Relaxed structures from a DFT study of Be on In's site next to Sn on In's site in InP (F-43m)

They can include metastable forms, forms that only their symmetry keeps from distorting, and reference structures, such as a clean host or a free molecule. Many lattices were held, and may come from another functional. Learned potentials proposed many of the starting structures, and made any amorphous part.

A supercell with the defect (1 Be, 106 In, 108 P and 1 Sn atoms), relaxed in r2SCAN:
216
Lattice="0 0 17.7201 0 17.7203 0 -17.7203 0 0" pbc="T T T"
In -8.886 2.93 0.003
In -2.939 2.939 0.023
In -5.903 5.903 0.002
In -14.764 8.874 0
In -2.931 8.886 0.003
In -17.634 11.885 0.028
Be -14.761 14.761 0.039
In -8.874 14.763 0
In -11.885 17.634 0.028
P -16.061 13.462 1.298
P -13.461 16.061 1.298
P -16.256 1.439 1.459
P -10.374 1.436 1.46
P -4.436 1.471 1.474
P -13.3 4.416 1.478
P -7.394 4.42 1.468
P -1.471 4.436 1.474
P -16.241 7.389 1.477
P -10.344 7.384 1.474
P -4.42 7.394 1.468
P -7.384 10.344 1.474
P -13.293 10.352 1.472
P -1.436 10.374 1.46
P -10.352 13.292 1.472
P -4.416 13.3 1.477
P -7.389 16.241 1.476
P -1.439 16.256 1.459
In -11.813 2.935 2.946
In -14.768 5.909 2.948
In -8.864 5.906 2.948
In -11.822 8.872 2.945
In -5.907 8.864 2.948
In -8.872 11.822 2.945
In -2.935 11.813 2.946
In -14.787 11.887 2.879
In -17.609 14.726 2.886
In -11.887 14.787 2.879
In -5.909 14.768 2.948
In -14.726 17.61 2.887
In -2.949 0.018 2.954
In -0.018 2.949 2.953
In -5.915 2.956 2.954
In -2.957 5.915 2.954
In -17.714 8.878 2.95
In -8.878 17.714 2.95
P -13.314 1.439 4.383
P -7.389 1.469 4.423
P -1.474 1.474 4.441
P -16.24 4.415 4.416
P -10.344 4.424 4.423
P -4.43 4.43 4.427
P -13.292 7.385 4.424
P -7.384 7.384 4.425
P -1.469 7.389 4.423
P -10.338 10.338 4.427
P -4.424 10.344 4.423
P -16.226 10.375 4.391
P -13.292 13.292 4.416
P -7.385 13.292 4.424
P -1.439 13.314 4.382
P -16.238 16.238 4.427
P -10.375 16.226 4.391
P -4.415 16.24 4.416
In -14.764 2.928 5.888
In -8.862 2.951 5.902
In -2.957 2.957 5.912
In -17.718 5.903 5.897
In -11.817 5.908 5.904
In -5.909 5.909 5.905
In -14.77 8.882 5.884
In -8.863 8.863 5.903
In -2.951 8.862 5.903
In -17.713 11.821 5.886
In -11.82 11.82 5.894
In -5.908 11.816 5.904
In -14.759 14.759 5.904
In -8.882 14.77 5.883
In -2.928 14.764 5.888
In -17.709 17.709 5.907
In -11.821 17.713 5.886
In -5.903 17.717 5.897
P -16.241 1.473 7.383
P -10.345 1.47 7.375
P -4.43 1.471 7.383
P -13.297 4.42 7.372
P -7.385 4.428 7.381
P -1.471 4.43 7.383
P -16.238 7.389 7.37
P -10.34 7.384 7.383
P -4.428 7.385 7.381
P -13.292 10.34 7.378
P -7.384 10.339 7.383
P -1.47 10.345 7.375
P -16.243 13.289 7.381
P -10.34 13.291 7.378
P -4.42 13.297 7.372
P -13.289 16.243 7.381
P -7.389 16.238 7.37
P -1.473 16.241 7.383
In -17.714 2.953 8.861
In -11.818 2.951 8.859
In -5.907 2.952 8.859
In -14.765 5.908 8.86
In -8.863 5.906 8.86
In -2.952 5.907 8.859
In -17.716 8.863 8.857
In -11.82 8.864 8.862
In -5.906 8.863 8.86
In -14.765 11.817 8.86
In -8.864 11.82 8.862
In -2.951 11.818 8.859
In -17.716 14.763 8.861
In -11.817 14.764 8.86
In -5.908 14.765 8.86
In -14.763 17.716 8.861
In -8.863 17.716 8.857
In -2.953 17.714 8.861
P -13.29 1.471 10.34
P -7.381 1.473 10.34
P -1.472 1.472 10.338
P -16.236 4.421 10.346
P -10.341 4.43 10.337
P -4.428 4.428 10.339
P -13.298 7.394 10.347
P -7.385 7.385 10.338
P -1.473 7.381 10.34
P -16.244 10.342 10.343
P -10.342 10.342 10.342
P -4.429 10.341 10.337
P -13.291 13.291 10.342
P -7.394 13.298 10.347
P -1.471 13.29 10.34
P -16.242 16.242 10.337
P -10.342 16.243 10.342
P -4.421 16.236 10.346
In -14.763 2.937 11.828
In -2.95 2.95 11.813
In -8.865 2.951 11.816
In -17.713 5.903 11.821
In -11.817 5.911 11.815
In -5.908 5.908 11.815
In -14.763 8.884 11.839
In -8.864 8.864 11.818
In -2.951 8.865 11.817
In -17.713 11.826 11.829
In -11.817 11.817 11.829
In -5.911 11.817 11.815
In -14.768 14.768 11.821
In -8.884 14.763 11.838
In -2.937 14.763 11.828
In -17.715 17.715 11.818
In -11.826 17.713 11.828
In -5.903 17.713 11.82
P -16.228 1.439 13.316
P -10.339 1.473 13.291
P -4.416 1.472 13.305
P -13.29 4.427 13.293
P -7.383 4.429 13.294
P -1.472 4.416 13.305
P -16.244 7.388 13.295
P -10.343 7.39 13.297
P -4.429 7.383 13.294
P -7.39 10.343 13.297
P -1.473 10.339 13.292
P -13.307 10.378 13.33
P -16.236 13.3 13.313
P -10.378 13.307 13.33
P -4.427 13.29 13.293
P -13.299 16.236 13.312
P -7.388 16.243 13.295
P -1.439 16.228 13.316
In -17.687 2.946 14.763
In -11.817 2.945 14.769
In -5.909 2.949 14.771
In -14.76 5.914 14.765
In -8.865 5.908 14.771
In -2.949 5.909 14.772
In -17.711 8.875 14.774
In -11.818 8.878 14.772
In -5.908 8.865 14.771
In -8.878 11.818 14.772
In -2.945 11.817 14.769
In -17.665 14.785 14.833
In -5.914 14.76 14.765
In -14.784 17.666 14.832
In -8.875 17.711 14.774
In -2.946 17.687 14.763
In -14.739 11.892 14.852
In -11.891 14.739 14.852
P -13.283 1.458 16.247
P -7.39 1.473 16.243
P -16.241 4.436 16.245
P -10.342 4.425 16.245
P -4.412 4.412 16.247
P -13.29 7.388 16.245
P -1.473 7.39 16.243
P -16.239 10.349 16.247
P -4.425 10.342 16.245
P -7.388 13.29 16.245
P -1.458 13.283 16.247
P -10.349 16.239 16.247
P -4.436 16.241 16.245
P -1.419 1.419 16.276
P -7.391 7.391 16.251
P -10.382 10.382 16.261
P -13.487 13.487 16.423
P -16.09 16.091 16.435
In -14.757 2.946 17.694
In -17.714 5.92 17.718
In -11.823 5.902 17.718
In -8.886 8.886 17.716
In -5.902 11.823 17.718
In -11.904 11.904 17.693
In -2.946 14.757 17.694
Sn -17.646 17.647 17.702
In -5.92 17.714 17.718
